AuLa$_2$Pt (space group Amm2) was studied in PET-OMat-S (machine-learned potential), where its bulk modulus B$_0$ equals 75 GPa.
Within LDA, BiCdClO$_2$ (space group P2$_1$/m) is found to have a calculated E$_{gap}$ of 2.83 eV.
Within PBE+D3(BJ), an antimony substitutional on tin (site 4 of 4) in S$_3$SeSn$_2$ (space group P3m1) (1 in 12) is found to have an a-axis length of 3.713 Å, a lattice parameter c of 23.44 Å, an avg. dopant–NN distance (6 neighbors) of 2.644 Å and a relative change in mean atomic volume of -0.011 %.
Within PET-OMat-S (machine-learned potential), a tantalum substitutional on niobium (site 1 of 2) in monoclinic niobium ditelluride (space group C2/m) (1 in 9) (remark: doubtful: it includes the strain energy of another functional's geometry) is found to have a substitution energy E$_{sub}$ of 0.28 eV.
Within r2SCAN+D3(BJ), a sheet of InGaSeTe (space group R3m) (1 layer) (remark: doubtful) is found to have a CBM depth below vacuum of 3.97 eV.
Cd$_3$S$_3$Se$_2$Zn$_2$ (space group R3m) was studied in PBEsol, where its E$_{form}$ equals -0.65 eV/atom.
Within HSE06, a 2D slab of molybdenum diselenide is found to have a valence band maximum below the vacuum level of 5.73 eV.
Within PBEsol, the (11$\bar{2}$0) facet of AuPt (space group R$\bar{3}$m) (5.6 Å film) is found to have a work function φ of 5.36 eV.
KLaTi2O6 (space group P4/mmm) was studied in PBEsol, where its calculated largest gap near E$_F$ equals 1.847 eV and its calculated energy separation between the highest filled and lowest empty states equals 1.847 eV.
Within rev-vdW-DF2, a 2D slab of MgO$_2$Pb (space group P4mm) (1 layer) is found to have an average nearest-neighbor distance of 2.143 Å, a thickness between the outermost atoms of 10.80 Å and an a-axis length of 3.987 Å.
Within rSCAN, a 2D slab of 1T-titanium diselenide (3 layers) is found to have a DOS near E$_F$ (about ±0.2 eV) of 0.237 states/eV per atom.
Within r2SCAN+D3(BJ), the (110) facet of CsCl-type cesium bromide (space group Pm$\bar{3}$m) (12.0 Å film) (remark: doubtful: it includes the strain energy of another functional's geometry) is found to have a surface energy σ of 0.23 J m-2.
A phosphorus substitutional on sulfur (site 5 of 6) in MoS$_3$TeW (space group P3m1) (1 in 18) was studied in PBE+D3(BJ), where its a-axis length equals 3.238 Å, its lattice parameter c equals 24.66 Å, its avg. dopant–NN distance (3 neighbors) equals 2.429 Å and its relative change in mean atomic volume equals -0.556 %.
Within SCAN, a hydrogen substitutional on carbon in C$_3$GeSi$_4$ (space group P$\bar{4}$3m) (1 in 12) (remark: doubtful: it includes the strain energy of another functional's geometry) is found to have a substitution energy E$_{sub}$ of -1.05 eV.
Within PBEsol, the (11$\bar{2}$0) facet of AsIn$_5$PSb$_3$ (space group R3m) (8.9 Å film) is found to have a surface energy σ of 0.43 J m-2.
SrInAl2Sb (space group P3m1) was studied in PET-OMAD-S (machine-learned potential), where its second-order elastic constant C$_{11}$ equals 55.24 GPa, its second-order elastic constant C$_{12}$ equals 35.26 GPa, its second-order elastic constant C$_{13}$ equals 31.66 GPa, its second-order elastic constant C$_{33}$ equals 55.34 GPa and its second-order elastic constant C$_{44}$ equals -37.12 GPa.
Within LDA, a 2D slab of AsBi$_2$Sb$_3$Se$_4$Te$_5$ is found to have an average nearest-neighbor distance of 2.870 Å, a thickness between the outermost atoms of 7.087 Å, an a-axis length of 4.090 Å, a b lattice parameter of 21.33 Å, an average distance between Bi and its 6 nearest neighbours of 3.004 Å and an average distance between As and its 6 nearest neighbours of 2.828 Å.
Within HSE06@PBE, NaCl-type lithium iodide is found to have a calculated E$_{gap}$ of 5.28 eV. Measurements on it find a band gap of 6.1 eV (rock salt, mostly low-temperature values).
An antimony substitutional on tellurium (site 4 of 6) in CdMg$_2$Te$_6$Zn$_3$ (space group P3m1) (4.17% Sb) was studied in AM05, where its calculated largest gap near E$_F$ equals 1.133 eV and its calculated energy separation between the highest filled and lowest empty states equals 0.000 eV.
A neutral Se vacancy (next to 3 W) in NbWS2Se2 (space group P3m1) (24-atom cell) was studied in GFN1-xTB (tight binding), where its DOS near E$_F$ (about ±0.4 eV) equals 0.567 states/eV per atom.
C$_2$Hf$_2$N$_4$Ti$_3$Zr (space group Amm2) was studied in PBE, where its E$_{form}$ equals -1.47 eV/atom.
Within CHGNet 0.3.0 (machine-learned potential), the (001) surface of rutile MnF2 (space group P42/mnm) (9.9 Å film) (remark: not the ground state) is found to have a surface energy σ of 0.49 J m-2.
Within PBE, NbO$_8$Sc$_2$Ta (space group P2) is found to have an effective mass of electrons of 1.94 m_e.
Within AM05, MoN$_2$Ti (space group P$\bar{6}$) (remark: doubtful: it includes the strain energy of another functional's geometry) is found to have an E$_{form}$ of -1.21 eV/atom.
Within HSE06@PBE, a 2D slab of MoSTe (space group P$\bar{3}$m1) (4 layers) is found to have a calculated E$_{gap}$ of 0.54 eV.
Cu$_3$Mn$_3$Sn$_2$ (space group Amm2) was studied in r2SCAN, where its magnetic moment equals 1.33 Bohr magnetons per atom.
Within PBEsol, C$_6$Mo$_3$Nb$_2$Zr (space group P2/m) is found to have an average distance between Nb and its 6 nearest neighbours of 2.191 Å.
Within AM05, the (110) facet of L10 GaMn (5.8 Å film) is found to have a magnetic moment of 1.54 Bohr magnetons per atom.
Within rVV10, a neutral Br vacancy (site 1 of 3) in a sheet of Bi2In2As3Br3 (20-atom cell) (remark: doubtful) is found to have a work function φ of 5.35 eV.
Within HSEsol, the (10$\bar{1}$0) facet of SSe$_2$Zn$_3$ (space group P6$_3$mc) (10.3 Å film) is found to have a calculated min. direct gap of 2.706 eV.
The (110) facet of B1 sodium iodide (4.5 Å film) was studied in PBE (remark: doubtful: it includes the strain energy of another functional's geometry), where its surface energy σ equals 0.15 J m-2.
Within PBE, the (11$\bar{2}$0) facet of CHfNZr (space group P3m1) (6.4 Å film) (remark: doubtful: it includes the strain energy of another functional's geometry) is found to have a surface energy σ of 2.84 J m-2.